According to DFT-r2SCAN, C4 Hf8 N1 (R-3m, rhombohedral) has a real dielectric function ε1(633 nm) of 2.3 and an optical dielectric constant (imaginary part, 633 nm) of 16.

According to DFT-r2SCAN, Rh2 Sb1 Si1 (P2_1/m, monoclinic) has a n(Rh 4d) per atom summed over filled states of 8.4, a centroid of the occupied Rh 4d PDOS (EF = 0) of -3.07 eV, a n(Si 3p) per atom summed over filled states of 2.6, a centroid of the occupied Si 3p PDOS (EF = 0) of -3.98 eV, a n(Sb 5s) per atom summed over filled states of 1.6 and a centroid of the occupied Sb 5s PDOS (EF = 0) of -10.24 eV.

At the DFT-r2SCAN level, Al3 Sc4 Zn1 (R-3m, rhombohedral) shows a bulk modulus K of 82 GPa.

According to DFT-HSE06, Ag2 F3 K1 (Cmc2_1, orthorhombic) has a calculated Eg of 2.46 eV.